DFT results

anisotropic Eliashberg theory in r²SCAN predicts that Y4ZrN5 (space group C2/m) (spin-orbit: if heavy) has a superconducting transition temperature from anisotropic Eliashberg theory in r2SCAN, including any correction for spin-orbit coupling of 0.2 K.
anisotropic Eliashberg theory in r²SCAN gives Ti5CN4 (space group R-3m) a superconducting transition temperature from anisotropic Eliashberg theory in r2SCAN, including any correction for spin-orbit coupling of 8.4 K.
anisotropic Eliashberg theory in r²SCAN predicts that BaPd2In3 (space group P6/mmm) (spin-orbit: if heavy) has a superconducting transition temperature from anisotropic Eliashberg theory in r2SCAN, including any correction for spin-orbit coupling of 3.6 K.
anisotropic Eliashberg theory in r²SCAN predicts that Ti2NbAl (space group Cmcm) has a superconducting transition temperature from anisotropic Eliashberg theory in r2SCAN, including any correction for spin-orbit coupling of 1.1 K.
anisotropic Eliashberg theory in r²SCAN gives ZrCu7Al5 (space group Imm2) a superconducting transition temperature from anisotropic Eliashberg theory in r2SCAN, including any correction for spin-orbit coupling of 0.0 K.
anisotropic Eliashberg theory in r²SCAN gives A15 Mo3Si (space group Pm-3n) a superconducting transition temperature from anisotropic Eliashberg theory in r2SCAN, including any correction for spin-orbit coupling of 0.8 K.
anisotropic Eliashberg theory in r²SCAN predicts that Ti4C3O (space group R-3m) has a superconducting transition temperature from anisotropic Eliashberg theory in r2SCAN, including any correction for spin-orbit coupling of 10.4 K.
anisotropic Eliashberg theory in r²SCAN predicts that Mg2ZrIn3 (space group P4/mmm) (spin-orbit: if heavy) has a superconducting transition temperature from anisotropic Eliashberg theory in r2SCAN, including any correction for spin-orbit coupling of 2.2 K.
anisotropic Eliashberg theory in r²SCAN predicts that Pr4As3Se (space group Cmmm) has a superconducting transition temperature from anisotropic Eliashberg theory in r2SCAN, including any correction for spin-orbit coupling of 0.0 K.
anisotropic Eliashberg theory in r²SCAN predicts that Zr2Nb2C3 (space group R-3m) (spin-orbit: if heavy) has a superconducting transition temperature from anisotropic Eliashberg theory in r2SCAN, including any correction for spin-orbit coupling of 0.0 K.
anisotropic Eliashberg theory in r²SCAN gives Sm2Dy3Ga4 (space group P21/c) a superconducting transition temperature from anisotropic Eliashberg theory in r2SCAN, including any correction for spin-orbit coupling of 0.9 K.
anisotropic Eliashberg theory in r²SCAN gives Y3C (space group Immm) a superconducting transition temperature from anisotropic Eliashberg theory in r2SCAN, including any correction for spin-orbit coupling of 4.9 K.
anisotropic Eliashberg theory in r²SCAN gives Li3YIn4 (space group R-3m) a superconducting transition temperature from anisotropic Eliashberg theory in r2SCAN, including any correction for spin-orbit coupling of 3.7 K.
anisotropic Eliashberg theory in r²SCAN gives Y3InN (space group Pm-3m) a superconducting transition temperature from anisotropic Eliashberg theory in r2SCAN, including any correction for spin-orbit coupling of 0.0 K.
anisotropic Eliashberg theory in r²SCAN predicts that ScZr4N4 (space group C2/m) (spin-orbit: if heavy) has a superconducting transition temperature from anisotropic Eliashberg theory in r2SCAN, including any correction for spin-orbit coupling of 6.7 K.